DFT results

At the MACE-MPA-0 (machine-learned potential) level, PbPdPt2O6 (lead palladium platinum oxide) (Cmmm) shows a lowest zone-center optical phonon frequency (negative if imaginary) of 63.78 cm-1.
At the SG4 level, Ca2Au2AsP (P3m1) shows a lowest zone-center optical phonon frequency (negative if imaginary) of 24.58 cm-1.
At the r2SCAN0 level, Pb2MgSnTe4 (P2/m) shows a computed minimum vertical band gap of 1.442 eV.
According to AM05, the V-Ru-In compound V2Ru3In (P4/mmm) has a ΔHf of -0.22 eV/atom.
According to PET-OMat-S (machine-learned potential), WCuPtNi (I-4m2) has a lowest zone-center optical phonon frequency (negative if imaginary) of 128.6 cm-1.
According to LDA, LaNi4Ge (lanthanum nickel germanide) (Cmmm) has a DOS near EF (about ±0.4 eV) of 0.671 states/eV per atom.
According to PET-OMAD-S (machine-learned potential), Y2W2S9 (yttrium tungsten sulfide) (P-1) (remark: without LO-TO splitting) has a highest optical phonon frequency at Γ of 470 cm-1.
At the LDA level, Cu2Si (copper silicide) (P4/nmm) (remark: doubtful: it includes the strain energy of another functional's geometry) shows a ΔHf of 0.00 eV/atom.
At the SevenNet-0 (machine-learned potential) level, In2PdClBr3 (Amm2) shows a ΔHf of -0.70 eV/atom.
At the r2SCAN+D3(BJ) level, KTlO (potassium thallium oxide) (R-3m) shows a ΔHf of -0.93 eV/atom.
At the PET-OMAD-S (machine-learned potential) level, Mg4STe3 (Cm) shows a mean atomic volume of 30.2 Å^3/atom.
According to LDA (VWN), Ti4AuZnC2 (titanium gold zinc carbide) (P-6m2) (remark: doubtful: the average over energy may be far from the value at the Fermi level itself, and can even change the other way) has a DOS near EF (about ±0.2 eV) of 0.746 states/eV per atom.